the reaction Ru(cod)(CO)2* → Ru(CO)2* + cod* on Ru(0001), cod: 1,5-cyclooctadiene
functional: harmonic transition-state theory on rev-vdW-DF2
remark: this method missed its lab check on barriers; a ligand is bound by another atom than usual; a much lower path may exist; DFT didn't follow the whole path; the saddle is mainly another motion than the bond's breaking
log10(k_rev/s⁻¹) at 300 °C, per site at unit coverages: -2.9